Computed values

BaCaGa4O8 (Imm2) by a model fitted to full electron-phonon transport (PBEsol, on bands fitted to HSE06's) => best power factor with electrons, as a mean over directions, by a model fitted to full matrix elements 1.7 μW/(cm K²)
Cu2InBSe4 (I-4) by a model fitted to full electron-phonon transport (PBEsol, on bands fitted to HSE06's) => best power factor with electrons, as a mean over directions, by a model fitted to full matrix elements 13 μW/(cm K²)
Cd3AsI2Cl (Pm, #6) by HSE06 with spin-orbit coupling where it matters => electron effective mass 0.19 electron masses
Zr4TaC4 (I4/m) by r²SCAN => formation energy -0.86 eV per atom
tetragonal AgInS2 by G0W0 from r²SCAN, with spin-orbit coupling where it matters, averaged at 300 K, over all directions => mean hole mass by G0W0 0.72 mₑ
Ba2CuGe2O7 (P-421m, #113) by r²SCAN+U => volume 16.4 Å³ per atom
(010) Ti3C2N surface (Immm, #71) by r²SCAN => work function 3.69 eV
TiTa2Mo (F-43m), (100) surface by r²SCAN => surface energy 2.55 J/m²
Pr3ScO6 (R-3, #148) by r²SCAN => lattice thermal conductivity in its best direction at 300 K by the Boltzmann equation in r2SCAN 7.79 W/(m K)
ordered AlSb0.5As0.5 (I-42d, #122) by r²SCAN+rVV10 => lattice thermal conductivity in its best direction at 300 K by the Boltzmann equation in r2SCAN 42.71 W/(m K)
La3ErO6 (R-3) by r²SCAN (remark: 4f moments left out) => magnetic moment 0.00 μB per atom
Ga4GeSb2Te (I-42m, #121) by G0W0 from r²SCAN => complexity factor of the holes by G0W0 1.0, hole mass by G0W0, in the lightest direction 0.28 mₑ, hole mass by G0W0, in the heaviest direction 0.32 mₑ, assured complexity factor of the holes by G0W0 1.0, assured density-of-states mass of the holes by G0W0 0.28 mₑ
CeNi(BO3)2 (R-3, #148) by r²SCAN+U => shear modulus 53 GPa, Young's modulus 143 GPa
La2(CN2)3 (R-3c, #167), temperature: 300 by r²SCAN => lattice thermal conductivity along c at 300 K by the Boltzmann equation in r2SCAN 2.10 W/(m K)
Na2SiO3 (Cmc21, #36) by r²SCAN+rVV10 => shear modulus 37 GPa, Young's modulus 95 GPa
CaZn2N2 (P-3m1, #164) by ensemble Monte Carlo (on r²SCAN's valleys corrected by HSE06) => fall of the electrons' velocity between the field of its maximum and twice that field 36 %, maximum drift velocity of electrons 2.68 10⁷ cm/s, field at which electrons reach 90% of their maximum velocity 110 kV/cm, electron mobility along the field by Monte Carlo 800 cm²/(V s), field at the electrons' peak velocity 160 kV/cm, mean energy of electrons at 300 kV/cm 1.207 eV
Ho5Tl2Sb2 (Cmce, #64) by r²SCAN => density 9.77 g/cm³, energy above competing phases -3 meV/atom, states at Fermi level 0.57 per eV per atom
LuMoO4 (P-1, #2) by r²SCAN0 => theoretical band gap 2.94 eV
ordered In0.125Al0.875As (F-43m, #216) by strained cells' stresses (r²SCAN) => longitudinal modulus, as AMSET was given it 130 GPa
Na4UO5 (I4/m), temperature: 300 by Boltzmann equation in PET-OMat, on a structure that the potential relaxed and DFT didn't => share of the lattice thermal conductivity that is tunnelling between modes at 300 K by the Boltzmann equation in a learned potential 6.83 %, share of the heat-carrying phonons' scattering that is by four-phonon collisions at 300 K by the Boltzmann equation in a learned potential 9.6 %, free path beyond which half of the heat is carried at 300 K by the Boltzmann equation in a learned potential 34.4 nm, lattice thermal conductivity along a at 300 K by the Boltzmann equation in a learned potential 3.69 W/(m K), lattice thermal conductivity along b at 300 K by the Boltzmann equation in a learned potential 3.69 W/(m K), lattice thermal conductivity along c at 300 K by the Boltzmann equation in a learned potential 6.18 W/(m K)
CaPdIn4 (Cmcm, #63) by r²SCAN => phonon-limited resistivity at 300 K along the best direction in r2SCAN, with any correction for spin-orbit coupling 11.99 μΩ cm
(0001) ScFe6Ge6 surface (P6/mmm, #191) by r²SCAN => work function 5.11 eV
Cs2Cu2Sb2Se5 (P-1) by r²SCAN+rVV10 => density 5.16 g/cm³, energy above competing phases 6 meV/atom, cohesive energy 3.29 eV/atom
Y2In2Te (R-3m) by r²SCAN, for the best-conducting or the mean polarisation (remark: above a zero of ε1 at 2.79 eV that is too damped to count) => energy of the lowest plasmon for the best-conducting or the mean polarisation 13.31 eV